With rev-vdW-DF2//r2SCAN+rVV10, we obtain for ZrCl4 on CH3-passivated amorphous SiO2 with 4.1 Si-bound CH3 groups per square nanometre (coverage 0.69 per nm², reacted: split into ZrCl3 (on O) and Cl (on Si), 1 Zr-Cl bond opened) (remark: not checked against measurements; one small patch, and a learned potential made the glass; other products may be lower) an adsorption energy with surface reaction, referenced to the gas-phase molecule (exothermic negative) of -1.29 eV. Calculations on BCl3 on a Si(100)-(2×1) slab whose dimer atoms each carry one F (coverage 0.85 per nm², reacted: split into BFCl2 (with F from the surface, unbound) and Cl (on Si), 1 B-Cl bond opened) with r2SCAN+rVV10 (remark: not checked against measurements; other products may be lower) yield an adsorption energy with surface reaction, referenced to the gas-phase molecule (exothermic negative) of -0.74 eV. With ωB97M-V//r2SCAN+rVV10, we obtain for HI on hydroxylated α-Al2O3(0001) with 15.3 bridging OH per nm² (coverage 0.73 per nm², reacted: split into I (unbound) and H (on O), 1 I-H bond opened) (remark: not checked against measurements; other products may be lower) an adsorption energy with surface reaction, referenced to the gas-phase molecule (exothermic negative) of -1.15 eV. With ωB97M-V//r2SCAN+rVV10, we obtain for SiCl4 adsorbed on a bare Si0.5Ge0.5(100) slab, p(2×2), dimers buckled (coverage 0.82 per nm², reacted: split into SiCl3 (on Ge) and Cl (on Si), 1 Si-Cl bond opened) (remark: the same calculation in r2SCAN+rVV10 missed its lab check; one random arrangement of the alloy; other products may be lower) an adsorption energy with surface reaction, referenced to the gas-phase molecule (exothermic negative) of -2.44 eV.